* Ba3SrNb2O9 (space group P63/mmc), holes: HSE06 + SOC thermoelectric power (TEP) at 900 K with doping of 1e+18 per cubic centimetre 778 μV K⁻¹, thermoelectric power (TEP) at 900 K with doping of 1e+19 per cubic centimetre 580 μV K⁻¹, thermoelectric power (TEP) at 900 K with doping of 1e+20 per cubic centimetre 383 μV K⁻¹, thermoelectric power (TEP) at 900 K with doping of 1e+21 per cubic centimetre 195 μV K⁻¹
* Ba3SbBO3 (space group P63/mmc), electrons: r2SCAN + SOC thermoelectric power (TEP) at 900 K with doping of 1e+18 per cubic centimetre -763 μV K⁻¹, thermoelectric power (TEP) at 900 K with doping of 1e+19 per cubic centimetre -565 μV K⁻¹, thermoelectric power (TEP) at 900 K with doping of 1e+20 per cubic centimetre -368 μV K⁻¹, thermoelectric power (TEP) at 900 K with doping of 1e+21 per cubic centimetre -180 μV K⁻¹